We ran HSE on manganese tetrafluoride (MnF<sub>4</sub>) (space group P-1, no. 2) and found that its volumetric mass density is 3.42 g/cm^3.
When RbAg<sub>3</sub>Se<sub>2</sub> (space group C2/m, no. 12) is calculated with r²SCAN, the volumetric mass density is 6.24 g/cm^3, the E<sub>compound</sub> − E<sub>competing</sub> phases is -14 meV per atom and the cohesive energy is 2.92 eV/atom.
We ran r²SCAN on U2PS (space group R-3m) and found that its volumetric mass density is 9.95 g/cm^3, its E<sub>compound</sub> − E<sub>competing</sub> phases is -7 meV per atom, its cohesive energy is 5.90 eV/atom and its D(E<sub>F</sub>) is 0.64 per eV per atom.
When NaCdP (space group Pnma, no. 62) is calculated with r²SCAN, the volumetric mass density is 4.41 g/cm^3, the E<sub>compound</sub> − E<sub>competing</sub> phases is -96 meV per atom and the cohesive energy is 2.30 eV/atom.
We ran r²SCAN on TlGaMo<sub>2</sub>O<sub>8</sub> (space group P-3m1, no. 164) and found that its volumetric mass density is 4.85 g/cm^3 and its cohesive energy is 5.22 eV/atom.
We ran r²SCAN on LiBe(SO<sub>4</sub>)F (space group Cc, no. 9) and found that its volumetric mass density is 2.40 g/cm^3 and its cohesive energy is 4.84 eV/atom.
When RbCoCrF<sub>6</sub> (space group F-43m, no. 216) is calculated with r2SCAN+U, the volumetric mass density is 4.06 g/cm^3 and the E<sub>compound</sub> − E<sub>competing</sub> phases is 39 meV per atom.
We ran r2SCAN+rVV10 on RbNiCl3 (space group Pm-3m) and found that its volumetric mass density is 3.74 g/cm^3, its E<sub>compound</sub> − E<sub>competing</sub> phases is 42 meV per atom and its cohesive energy is 3.54 eV/atom.
When ordered Hg<sub>0.5</sub>Cd<sub>0.5</sub>O (space group C2/m, no. 12) is calculated with r2SCAN+rVV10, the volumetric mass density is 9.53 g/cm^3, the E<sub>compound</sub> − E<sub>competing</sub> phases is -13 meV per atom and the cohesive energy is 2.84 eV/atom.
We ran r²SCAN on TlYO<sub>3</sub> (space group R-3, no. 148) and found that its volumetric mass density is 7.83 g/cm^3, its E<sub>compound</sub> − E<sub>competing</sub> phases is 52 meV per atom and its cohesive energy is 5.22 eV/atom.
When NbTe2 (space group P-3m1) is calculated with r2SCAN+D4, the volumetric mass density is 6.95 g/cm^3, the E<sub>compound</sub> − E<sub>competing</sub> phases is 33 meV per atom and the D(E<sub>F</sub>) is 0.68 per eV per atom. In the lab, NbTe2 (C2/m) shows a density of 7.6 g/cm³.
We ran r²SCAN on Li<sub>2</sub>MnTe<sub>2</sub> (space group P-42m, no. 111) and found that its volumetric mass density is 4.08 g/cm^3 and its cohesive energy is 3.05 eV/atom.
We ran r²SCAN on ScW<sub>2</sub>Rh (space group P4mm, no. 99) and found that its volumetric mass density is 13.05 g/cm^3, its E<sub>compound</sub> − E<sub>competing</sub> phases is 422 meV per atom, its cohesive energy is 6.47 eV/atom and its D(E<sub>F</sub>) is 0.31 per eV per atom.
When BaMnAs<sub>2</sub> (space group Imm2, no. 44) is calculated with r²SCAN, the volumetric mass density is 5.51 g/cm^3, the E<sub>compound</sub> − E<sub>competing</sub> phases is 18 meV per atom and the cohesive energy is 3.72 eV/atom.
When Cs<sub>4</sub>PbMnS<sub>4</sub> (space group I222, no. 23) is calculated with GGA-PBE, the volumetric mass density is 4.10 g/cm^3, the E<sub>compound</sub> − E<sub>competing</sub> phases is 14 meV per atom and the cohesive energy is 3.11 eV/atom.
When LiPdPtZn (space group I4/mmm, no. 139) is calculated with r2SCAN+rVV10, the volumetric mass density is 11.77 g/cm^3, the E<sub>compound</sub> − E<sub>competing</sub> phases is -1 meV per atom, the cohesive energy is 4.07 eV/atom and the D(E<sub>F</sub>) is 0.19 per eV per atom.